Computed values

Q: What does r2SCAN give for cubic Al$_{2}$CsI$_{6}$F in Pa-3, no. 205?
A: The average volume per atom is 47 Å³/atom.